Calculated properties

According to r²SCAN, an O atom (bonded to 2 Ga and 1 Zn; 3.07 Å from the defect) (the lower in shift of 2 such) at an O vacancy (charge +2; the missing O was bonded to 2 Ga and 1 Zn; nearest metals Ga at 2.3 Å, Zn at 2.3 Å, Ga at 2.4 Å, Ga at 3.1 Å and Ga at 3.4 Å) in a-Ga-Zn-O (cation ratio Ga:Zn = 2:1) (remark: not checked against measurements; a learned potential made the glass; without the cell's charged background, about 0.2 eV higher per unit of positive charge; with the core hole its sign may differ) has an initial-state O 1s binding-energy shift (relative to its element's mean in the defect-free film) of 0.11 eV and an initial-state O 1s binding-energy shift (relative to the same atom without the defect) of 0.35 eV.

According to r²SCAN, an O atom (bonded to 3 In and 1 Ga; 3.55 Å from the defect) at interstitial H (charge +1; as a hydroxyl; nearest metals Zn at 2.3 Å, In at 2.6 Å, In at 2.6 Å, In at 2.6 Å and In at 3.0 Å) in amorphous indium gallium zinc oxide with an atomic ratio of In:Ga:Zn = 3:1:1 (remark: not checked against measurements; a learned potential made the glass; the structure isn't a minimum in HSE06; includes a lasting rearrangement of the glass; without the cell's charged background, about 0.2 eV higher per unit of positive charge; with the core hole its sign may differ) has an initial-state O 1s binding-energy shift (relative to its element's mean in the defect-free film) of 0.72 eV and an initial-state O 1s binding-energy shift (relative to the same atom without the defect) of 0.22 eV.